Task: estimate the r²SCAN+rVV10 result for the etch step (*Si)2(*SiCl)Si• + CH3F(g) → (*Si)2(*SiCl)SiF + CH3(g) (the dangling bond taking F from CH3F) on Cl/Si(100)-(2×1) with Cl-Si-Si-Cl dimers (1.18 nm² surface cell) (remark: its k-points omit Γ, so the gap may be too wide).
Answer: lowest unoccupied level of the slab (after the step, with any gaseous product gone, relative to vacuum) -4.77 eV